DFT-r2SCAN predicts that Al3AgY2 (R-3m) has a mean imaginary relative permittivity ε″ due to interband transitions in the 800–2500 nm range of 33.0, a mean absorption cross section per unit volume of a small sphere in water at wavelengths from 700 to 1350 nm of 6.2 μm² per μm³ and a mean absorption cross section per unit volume of a small sphere in water at wavelengths from 400 to 700 nm of 18.3 μm² per μm³.
r²SCAN+rVV10 predicts that Ag3TeSe4 (Cmmm) has a mean imaginary relative permittivity ε″ due to interband transitions in the 800–2500 nm range of 34.2, a mean absorption cross section per unit volume of a small sphere in water at wavelengths from 700 to 1350 nm of 4.6 μm² per μm³ and a mean absorption cross section per unit volume of a small sphere in water at wavelengths from 400 to 700 nm of 17.0 μm² per μm³.
DFT-r2SCAN predicts that C14 Fe2Sc has a mean imaginary relative permittivity ε″ due to interband transitions in the 800–2500 nm range of 39.5, a mean absorption cross section per unit volume of a small sphere in water at wavelengths from 700 to 1350 nm of 4.6 μm² per μm³ and a mean absorption cross section per unit volume of a small sphere in water at wavelengths from 400 to 700 nm of 14.6 μm² per μm³.
DFT-r2SCAN gives Ti2S (Pnnm) a mean imaginary relative permittivity ε″ due to interband transitions in the 800–2500 nm range of 40.3, a mean absorption cross section per unit volume of a small sphere in water at wavelengths from 700 to 1350 nm of 4.7 μm² per μm³ and a mean absorption cross section per unit volume of a small sphere in water at wavelengths from 400 to 700 nm of 14.4 μm² per μm³.
DFT-r2SCAN gives Ga4Sm9 (I4/m) a mean imaginary relative permittivity ε″ due to interband transitions in the 800–2500 nm range of 32.6, a mean absorption cross section per unit volume of a small sphere in water at wavelengths from 700 to 1350 nm of 4.7 μm² per μm³ and a mean absorption cross section per unit volume of a small sphere in water at wavelengths from 400 to 700 nm of 15.1 μm² per μm³.
DFT-r2SCAN gives ScCo3C (Pm-3m) a mean imaginary relative permittivity ε″ due to interband transitions in the 800–2500 nm range of 16.0, a mean absorption cross section per unit volume of a small sphere in water at wavelengths from 700 to 1350 nm of 5.2 μm² per μm³ and a mean absorption cross section per unit volume of a small sphere in water at wavelengths from 400 to 700 nm of 10.6 μm² per μm³.
DFT-r2SCAN gives Ni3Ca (R-3m) a mean imaginary relative permittivity ε″ due to interband transitions in the 800–2500 nm range of 42.7, a mean absorption cross section per unit volume of a small sphere in water at wavelengths from 700 to 1350 nm of 4.9 μm² per μm³ and a mean absorption cross section per unit volume of a small sphere in water at wavelengths from 400 to 700 nm of 19.7 μm² per μm³.
DFT-r2SCAN gives BiNbTi2 (P4_2/mmc) a mean imaginary relative permittivity ε″ due to interband transitions in the 800–2500 nm range of 42.9, a mean absorption cross section per unit volume of a small sphere in water at wavelengths from 700 to 1350 nm of 4.59 μm² per μm³ and a mean absorption cross section per unit volume of a small sphere in water at wavelengths from 400 to 700 nm of 13.6 μm² per μm³.